Simulation summary

Within r²SCAN+rVV10 with HSE06 band edges, t-ZrO₂ (001) with a V₂AlC (0001) overlayer (remark: this method failed a lab check: a barrier's change between two metals on one substrate) is found to have a Schottky barrier to the conduction band of 0.839 eV and a Schottky barrier to the valence band of 4.85 eV. a Pd (001) coating on zircon-structured YVO₄ (100) was studied in r²SCAN+rVV10 with HSE06 band edges, where its Schottky barrier to the conduction band equals 0.776 eV. Within r²SCAN+rVV10 with HSE06 band edges, NiSi₃P₄ (102) with a CoSi₂ (110) overlayer (remark: this method failed a lab check: a barrier's change between two metals on one substrate) is found to have a Schottky barrier to the conduction band of 0.439 eV and a Schottky barrier to the valence band of 0.473 eV. a Mo (110) coating on ZrO₂ (111) (baddeleyite type) was studied in r²SCAN+rVV10 with HSE06 band edges, where its Schottky barrier to the conduction band equals 1.14 eV. Pm-3n Nb3Te(110) on F-43m InAs(110) was studied in r²SCAN+rVV10 with HSE06 band edges (remark: this method failed a lab check: a barrier's change between two metals on one substrate), where its Schottky barrier to the conduction band equals -0.119 eV and its Schottky barrier to the valence band equals 0.409 eV. Within r²SCAN+rVV10 with HSE06 band edges, Nd₂O₂Te (103) with a ZrSi₂ (010) overlayer, fit 4 (remark: this method failed a lab check: a barrier's change between two metals on one substrate; 4f levels left out) is found to have a Schottky barrier to the conduction band of 0.488 eV and a Schottky barrier to the valence band of 1.68 eV. Within r²SCAN+rVV10 with HSE06 band edges, ZrMo₂O₈ (001) with an Al (110) overlayer (remark: this method failed a lab check: a barrier's change between two metals on one substrate) is found to have a Schottky barrier to the conduction band of 0.268 eV and a Schottky barrier to the valence band of 4.06 eV. the HfSiS/single-layer antimonene junction was studied in r²SCAN+rVV10 with HSE06 band edges (remark: this method failed a lab check: a barrier's change between two contacts, against spectra), where its Schottky barrier to the conduction band equals 1.19 eV and its Schottky barrier to the valence band equals 0.279 eV. InGaAs₂ (001) covered by Rh was studied in r²SCAN with HSE06 band edges (remark: this method failed a lab check: a barrier's change between two contacts on one III–V crystal; this method failed a lab check: a barrier's change between two nitrides or other such compounds on Si or Ge), where its Schottky barrier to the conduction band equals 0.0788 eV and its Schottky barrier to the valence band equals 0.440 eV. Sr₃As₄ (010) with a NbRu (111) overlayer was studied in r²SCAN+rVV10 with HSE06 band edges (remark: this method failed a lab check: a barrier's change between two metals on one substrate), where its Schottky barrier to the conduction band equals 0.343 eV and its Schottky barrier to the valence band equals 0.787 eV. Tl(0001) on TiO2(001) (brookite structure) was studied in r²SCAN+rVV10 with HSE06 band edges, where its Schottky barrier to the conduction band equals 0.493 eV. Within r²SCAN+rVV10 with HSE06 band edges, Pmmn RuB2(110) on P-3m1 CaZn2P2(0001), fit 3 (remark: this method failed a lab check: a barrier's change between two metals on one substrate) is found to have a Schottky barrier to the conduction band of 0.685 eV and a Schottky barrier to the valence band of 0.812 eV. Within r²SCAN with hybrid band edges, GaN covered by a-Al₀.₈B₀.₂O₁.₅ (remark: a learned potential made the glass; this method failed a lab check: barrier for electrons) is found to have a conduction-band offset (insulator minus the semiconductor) of 3.15 eV. TaON (100) with a K (110) overlayer was studied in r²SCAN+rVV10 with HSE06 band edges (remark: this method failed a lab check: a barrier's change between two metals on one substrate), where its Schottky barrier to the conduction band equals 0.541 eV and its Schottky barrier to the valence band equals 2.54 eV. Within r²SCAN+rVV10 with HSE06 band edges, the Sn (100)/single-layer PdSe₂ junction (remark: this method failed a lab check: a barrier's change between two contacts, against spectra) is found to have a Schottky barrier to the conduction band of 0.682 eV and a Schottky barrier to the valence band of 1.56 eV. InSe (0001) [P6₃/mmc] with an IrGe (101) overlayer was studied in r²SCAN+rVV10 with HSE06 band edges (remark: this method failed a lab check: a barrier's change between two metals on one substrate), where its Schottky barrier to the conduction band equals 0.0254 eV and its Schottky barrier to the valence band equals 1.10 eV.